DFT results

Calculations on inverse spinel TiMg2O4 (Imma) with r²SCAN yield a cell volume per atom of 10.7 Å³ per atom.